Simulation summary

Calculations on In<sub>3</sub>Se<sub>4</sub> (R-3m) with r2SCAN+rVV10 yield a mean atomic volume of 27 Å3/atom.
With DFT (r2SCAN), we obtain for PtSi<sub>2</sub> (Pnnm) a mean atomic volume of 16 Å3/atom.
With r2SCAN+U, we obtain for BeNiAl<sub>4</sub>O<sub>8</sub> (P6<sub>3</sub>mc) a mean atomic volume of 9 Å3/atom.
Calculations on MgIr (P6<sub>3</sub>/mmc) with DFT (r2SCAN) yield a mean atomic volume of 17 Å3/atom.